AlCl2* + CuI* → AlCl2I* + Cu* over the Al/Cu-terminated (101) face of theta-CuAl2 by RPBE//rev-vdW-DF2 (remark: this method puts whole depositions too far uphill) → reaction energy for separately adsorbed reactants and products 0.02 eV
amorphous SiO2 with 4.1 OH per nm², band of the rock of CH3 bonded to C (mixed with the rock of CH3 bonded to N; the higher in wavenumber of 2 such; one mode per cell) at the reacting site before the step O-H* + (O)2Hf(NEtMe)2* → (O)3Hf(NEtMe)* + HNEtMe (earlier: Hf(NEtMe)4 binds at O-H and loses NEtMe as HNEtMe, then the grafted group loses NEtMe as HNEtMe to another O-H), 1.5 nm² cell by rev-vdW-DF2 (remark: not checked against measurements; one small patch, and a learned potential made the glass) → absolute IR intensity A per cell (E-field perpendicular to the surface) 0.2 km/mol
monoclinic HfO2 (P21/c), Pb on Hf's site, charge -1, spin 1/2, about C1 symmetry, nucleus: O with 2 Hf at 1.99 to 2.08 Å and 1 Pb at 2.16 Å, 2.16 Å from the atom with the most spin by r²SCAN on HSE06 geometries (remark: this charge is never the stable one) → ¹⁷O quadrupole coupling constant -1.83 MHz, local spin population from Voronoi analysis 0.099 electrons
slab model of the monoclinic Hf0.5Zr0.5O2 (110) surface (P21/c, free-standing, 8 cation layers), cations ordered in alternating Hf and Zr planes, 1 NH3 per surface, in-plane cell area 38 Å² by r²SCAN+rVV10 (remark: not checked against measurements; sensitive to the arrangement of H) → interplanar spacing of cation planes 1 and 2, indexed from the surface with the higher vacuum energy level 1.269 Å, interplanar spacing of cation planes 2 and 3, indexed from the surface with the higher vacuum energy level 2.260 Å, interplanar spacing of cation planes 3 and 4, indexed from the surface with the higher vacuum energy level 1.434 Å, interplanar spacing of cation planes 4 and 5, indexed from the surface with the higher vacuum energy level 2.173 Å, interplanar spacing of cation planes 5 and 6, indexed from the surface with the higher vacuum energy level 1.435 Å, interplanar spacing of cation planes 6 and 7, indexed from the surface with the higher vacuum energy level 2.257 Å
Si0.5Ge0.5(100)-2×1:H (one per dimer atom) + O (3.3 per nm²), recoil ejection of SiO2 from the surface, 16.15 eV recoil along the outward surface normal applied to SiO2 as a unit, bridging ligands included, 1 Si-Ge, 1 Si-O and 2 O-Si surface bonds, Si 2.69 Å beneath the topmost atom, 1.22 nm² supercell, T = 0 K, single MD trajectory, fragment taken as the kicked atoms with any ligands carried along, less any that detached by r²SCAN molecular dynamics → highest inward force on the departing fragment 7.98 eV/Å, fragment rise at F_max 0.53 Å
Ir(acac)(CO)2 adsorbed on Ir(100), acac: acetylacetonate by optB88-vdW//rev-vdW-DF2 (remark: the same calculation in rev-vdW-DF2 missed its lab check) → adsorption energy E_ads (negative = bound) -3.37 eV, formation energy relative to Ir(s), CH4(g), H2O(g) and H2(g) 5.94 eV
the reaction SiFN(CH3)2* → N(CH3)2* + SiF* on Si/Ti-terminated C54-TiSi2(131) (axes a < b < c) by rev-vdW-DF2 (remark: this method missed its lab check) → Ea from the adsorbed reactant 0.39 eV
ordered inverse spinel Zn2SnO4 (P4_122), chromium substitutional on zinc, lattice site of multiplicity 4 and Wyckoff letter a, bonded to 6 O, bond lengths averaging 2.13 Å by HSE06 (remark: this charge state isn't settled) → Cr–O nearest-neighbour bond length for charge +3 1.85 Å, off-center displacement of Cr (charge state +3) 0.05 Å, Cr–O nearest-neighbour bond length for charge +2 1.86 Å, off-center displacement of Cr (charge state +2) 0.04 Å, Cr–O nearest-neighbour bond length for charge +1 1.98 Å, off-center displacement of Cr (charge state +1) 0.09 Å